Computed values

At the r2SCAN+rVV10 level, initially bare anatase TiO2(101), after adsorbing 0.9 HCl per nm² (1.16 nm² cell) (remark: from a provisional projection) shows a mean ICOHP in the starting surface of the oxygen–titanium back bonds that remain intact, surface O subsequently bonded to 1 added H of -5.92 eV and an ICOHP_avg,after of retained O–Ti back bonds for surface O coordinated by 1 added H of -3.64 eV. According to r2SCAN+rVV10, initially bare TiN(100), after adsorbing 22.4 H per nm² (0.71 nm² cell) (remark: a rebuilt layer, which a real surface needn't reach; from a provisional projection) has an avg. ICOHP(N–Ti) before modification (intact back bonds, lifted surface N bound to 3 added H) of -3.40 eV and an average ICOHP of the intact N–Ti back bonds after modification for a lifted surface N atom bonded to 3 added H of -2.57 eV.